formula & space group & functional & magnetocrystalline anisotropy constant [MJ/m³] & magnetocrystalline energy [meV per magnetic atom] \\
\hline
Nb$_{4}$FeGa & P4/mcc, no. 124 & r²SCAN + SOC & -0.17 & -0.11 \\
Ti$_{3}$MnNi$_{2}$Ga$_{3}$ & P-62m, no. 189 & r²SCAN + SOC & -0.29 & -0.038 \\
CrNiB$_{3}$ & Cmcm, no. 63 & r²SCAN + SOC & 0.017 & 0.0041 \\
Mn$_{5}$Rh$_{6}$Sb & Immm, no. 71 & r²SCAN + SOC & 0.091 & 0.020 \\
CsMnFeCl$_{6}$ & P312, no. 149 & r²SCAN + SOC & 0.041 & 0.035 \\
La3MnBi5 & P63/mcm & r²SCAN + SOC & -4.58 & -7.7 \\
FeRh$_{2}$Ir & Cmmm, no. 65 & r²SCAN + SOC & 0.0099 & 0.0034 \\
CsGdO$_{2}$ & R-3m, no. 166 & r²SCAN + SOC & 0.063 & 0.030 \\
Sr$_{4}$EuCl$_{10}$ & I4/mmm, no. 139 & r²SCAN + SOC & -0.051 & -0.13 \\
VPd$_{4}$Pt$_{3}$ & Immm, no. 71 & r²SCAN + SOC & 0.18 & 0.13 \\
V7Al & Cmmm & r²SCAN + SOC & 0.022 & 0.0074 \\
MnTi5S10 & P-3m1 & r²SCAN + SOC & -0.16 & -0.30 \\